{"compound": "In10Sn4Bi", "space_group": "I4/m", "system": "(100) surface, 11.2 Å film", "method": "r2SCAN+SOC", "remark": "doubtful", "electronic density of states near the Fermi level (within about 0.2 eV) [states/eV per atom]": 0.316}
{"compound": "Pt5Fe", "space_group": "P4/mmm", "method": "TM", "electronic density of states near the Fermi level (within about 0.2 eV) [states/eV per atom]": 1.290, "electron spin polarization in an energy window around EF [%]": 2.76, "maximum atom-resolved spin moment [Bohr magnetons]": 3.013}
{"compound": "AuCu3-type Tl3Yb(1 1 1) surface", "system": "8.2 Å film", "method": "HSEsol", "electronic density of states near the Fermi level (within about 0.2 eV) [states/eV per atom]": 0.520}
{"compound": "GaCu2Ni3", "space_group": "P-3m1", "method": "PBEsol", "electronic density of states near the Fermi level (within about 0.2 eV) [states/eV per atom]": 0.501}
{"compound": "VAl2O5(0 0 1) surface", "space_group": "Cmcm", "system": "14.3 Å film", "method": "vdW-DF-cx", "electronic density of states near the Fermi level (within about 0.2 eV) [states/eV per atom]": 0.199, "electron spin polarization in an energy window around EF [%]": 100, "maximum atom-resolved spin moment [Bohr magnetons]": 1.057}
{"compound": "Ir3Ru(11-20) surface", "space_group": "R-3m", "system": "12.1 Å film", "method": "BLYP", "electronic density of states near the Fermi level (within about 0.2 eV) [states/eV per atom]": 1.244}
{"compound": "Zn2AgY3(1 0 1) surface", "space_group": "P4/mmm", "system": "6.7 Å film", "method": "LDA", "electronic density of states near the Fermi level (within about 0.2 eV) [states/eV per atom]": 1.171}
{"compound": "Co6HfSi6(10-11) surface", "space_group": "P6/mmm", "system": "3.7 Å film", "method": "r2SCAN", "electronic density of states near the Fermi level (within about 0.2 eV) [states/eV per atom]": 0.850}
{"compound": "Co4RuZr5(1 1 0) surface", "space_group": "P4/mmm", "system": "4.5 Å film", "method": "r2SCAN", "electronic density of states near the Fermi level (within about 0.2 eV) [states/eV per atom]": 0.847, "maximum atom-resolved spin moment [Bohr magnetons]": 1.049}
{"compound": "Fe4PtNi", "space_group": "Pmmm", "method": "HSE06", "electronic density of states near the Fermi level (within about 0.2 eV) [states/eV per atom]": 0.398, "electron spin polarization in an energy window around EF [%]": -48.56, "maximum atom-resolved spin moment [Bohr magnetons]": 3.220}
{"compound": "ZnCoIr2", "space_group": "I-4m2", "method": "HSE06", "electronic density of states near the Fermi level (within about 0.2 eV) [states/eV per atom]": 0.588, "average band velocity magnitude at EF [10⁵ m/s]": 4.062}
{"compound": "TiCeGe(1 0 0) surface", "space_group": "P4/nmm", "system": "4.0 Å film", "method": "GAM", "electronic density of states near the Fermi level (within about 0.2 eV) [states/eV per atom]": 3.840, "electron spin polarization in an energy window around EF [%]": 72.17, "maximum atom-resolved spin moment [Bohr magnetons]": 1.417}